Calculated properties

With r2SCAN meta-GGA, we obtain for Sr2ZnPAs (P21/m) a formation enthalpy of -1.08 eV atom⁻¹.

Calculations on Pb_Mg in Mg3Pt3Al2 (P63/mcm) (1 in 12) with r2SCAN meta-GGA yield a ΔE_sub of 1.07 eV.

With PET-OMAD-S (machine-learned potential), we obtain for Ta substituting for Nb (next to 3 C) in Nb4Al2CN (P-3m1) (1 in 16) a ΔE_sub of -0.06 eV.

Calculations on Sn3Ge4C (P3m1) with r2SCAN meta-GGA yield a cell parameter a of 4.049 angstrom, a lattice parameter c of 13.52 angstrom, a density of 5.696 g/cm3, an avg. NN distance rNN of 2.388 angstrom and a shortest nearest-neighbor distance of 2.014 angstrom.

With PBEsol+DMFT, we obtain for V_Mn (q = 0) (next to 8 Al and 4 Mn) in Mn4GaAl3 (Pmmm) (32-atom cell) a maximum PM-phase persistent d-shell moment of 2.740 μ_B and a max. d-shell μ_inst of 3.098 μ_B.

Calculations on MgEr2 (I4/mmm) with DFT (PBEsol) yield a cell parameter a of 3.629 angstrom, a lattice parameter c of 13.20 angstrom, a density of 6.852 g/cm3, an avg. NN distance rNN of 3.275 angstrom and a shortest nearest-neighbor distance of 3.275 angstrom.

With MACE-MPA-0 (machine-learned potential), we obtain for V_Zr (q = 0) (next to 6 Te) in Zr3Se2Te4 (P-3m1) (36-atom cell, from the pure elements) (remark: doubtful: it includes the strain energy of another functional's geometry) a formation energy of 4.62 eV.

Calculations on a neutral Sc vacancy (3-fold site) in Sc3Si (Pnma) (32-atom cell, Sc-rich) with r2SCAN meta-GGA yield a formation energy of 2.25 eV.

With HSE06 hybrid DFT, we obtain for a (001)-oriented BaSnCuSe3 surface (P21/m) (8.6 Å film) (remark: doubtful: this k-mesh is coarse for a metal) a workfunction of 4.98 eV.

Calculations on a neutral Sn vacancy (site 2 of 4) in Sn5Ge7 (P2) (24-atom cell) with DFT-LDA yield a D(E) averaged from about 0.4 eV below to about 0.4 eV above EF of 0.285 states/eV per atom.

Calculations on Zr3N2 (Immm) with DFT (PBEsol) yield a mean atomic volume of 14.3 Å³ per atom.

With HSE06 hybrid DFT, we obtain for Nb_Ta (site 2 of 2) in TaZn3 (P63/mmc) (1 in 12) a ΔE_sub of -0.42 eV.

With r2SCAN meta-GGA, we obtain for a (10-10)-oriented MgSc2N surface (P63/mmc) (8.3 Å film) a calculated bandgap energy of 0.00 eV.

Calculations on In substituting for Sn (9-fold site) in Y3NiSn5 (P31m) (1 in 15) with DFT (PBEsol) yield a D(E) averaged from about 0.4 eV below to about 0.4 eV above EF of 0.599 states/eV per atom.

Calculations on Zr2TiPd2Ni2As4 (Pm) with r2SCAN meta-GGA yield a cell parameter a of 6.460 angstrom, a b lattice parameter of 3.837 angstrom, a lattice parameter c of 7.375 angstrom, a density of 7.815 g/cm3, an avg. NN distance rNN of 2.480 angstrom and a conventional-cell β of 90.77 deg.

Calculations on Co3Ga2Sn2 (C2/m) with DFT (PBEsol) (remark: doubtful: it relaxed to a cell whose proportions differ from the given one's by over 8%) yield a mean atomic volume of 14.7 Å³ per atom.

With PET-OMAD-S (machine-learned potential), we obtain for CaSc2In3 (P4/mmm) a formation enthalpy of -0.48 eV atom⁻¹.

With HSEsol, we obtain for a (100)-oriented Fe2PdNi surface (I4/mmm) (5.4 Å film) (remark: doubtful: the cells may be in different spin or electronic states, so their differences needn't come from the stated change) a magnetic moment per atom of 1.91 Bohr magnetons per atom.

Calculations on Zr_Hf (q = 0) (site 1 of 6) in Hf6Zr2C3N5 (Cm) (48-atom cell) with r2SCAN meta-GGA yield a D(E) averaged from about 0.4 eV below to about 0.4 eV above EF of 0.238 states/eV per atom.

Calculations on YAgSeTe (C2/m) with r²SCAN+D3(BJ) yield a calculated bandgap energy of 1.92 eV.

Calculations on N_S (site 5 of 8) in MoV3S8 (P1) (1 in 16) with rVV10 yield a D(E) averaged from about 0.4 eV below to about 0.4 eV above EF of 0.492 states/eV per atom, a spin polarisation near the Fermi level of -5.67 %, a net spin magnetisation per cell of 3.006 μ_B and a maximum site-projected spin moment of 0.763 μ_B.

Calculations on the (11-20) surface of RbNaHg2Br6 (R-3) (3.6 Å film) with HSE12s+SOC (remark: doubtful: the cells may differ in a second way, such as a distortion that only some of them made, so their differences needn't come from the stated change) yield an ionisation energy of 7.20 eV.

With r2SCAN meta-GGA, we obtain for V_Nb (q = 0) (site 5 of 5) in TaNb14Sb (P4/mmm) (32-atom cell, from the pure elements) a formation energy of 2.68 eV.

With MACE-MPA-0 (machine-learned potential), we obtain for MnZn12 (Im-3) a ν_VRH of 0.425, a longitudinal sound velocity vl (polycrystalline) of 3.421 km/s, a transverse sound velocity vt of the polycrystalline aggregate of 1.232 km/s and a Debye temperature (elastic) of 167.4 K.

Calculations on a (100)-oriented Pb5Se2Te3 surface (I4/mmm) (8.9 Å film) with DFT (PBEsol) yield a specific surface energy of 0.30 J/m^2.

Calculations on vanadium substituting for Cr in CrRh3 (Pm-3m) (1 in 8) with HSE06 hybrid DFT yield a D(E) averaged from about 0.4 eV below to about 0.4 eV above EF of 0.761 states/eV per atom, a spin polarisation near the Fermi level of 20.32 %, a net spin magnetisation per cell of 16.27 μ_B and a maximum site-projected spin moment of 3.387 μ_B.

With PET-OMat-S (machine-learned potential), we obtain for CoCuInSb (Pmn21) a bulk modulus of 97 GPa.

With rVV10, we obtain for a 2D sheet of Mo4S5Se2Te (Pm) (3 layers) (remark: doubtful) an ionisation energy of 4.32 eV.

Calculations on a (110)-oriented Fe5PtPdNi3 surface (P4mm) (5.5 Å film) with HSE06 hybrid DFT yield a D(E) averaged from about 0.2 eV below to about 0.2 eV above EF of 0.270 states/eV per atom and a maximum site-projected spin moment of 3.538 μ_B.

Calculations on Fe_Mn in MgMnSn4 (Fmmm) (1 in 4) with DFT (PBEsol) yield a cell parameter a of 9.473 angstrom, a b lattice parameter of 9.468 angstrom, a lattice parameter c of 11.25 angstrom, a mean dopant–neighbour distance over the 10 closest atoms of 2.796 angstrom and a ΔV_atom/V_atom of -1.614 %.

With HSE06 hybrid DFT, we obtain for La substituting for Sr in Sr2IrPt3Ge4 (C222) (1 in 6) a ΔE_sub of -1.19 eV.

With r2SCAN meta-GGA, we obtain for V_Ga (q = 0) in RbGaP (C2/m) (36-atom cell) a mean outward displacement of first-shell atoms from the defect site of 0.279 angstrom and a maximum host-atom displacement of 0.608 angstrom.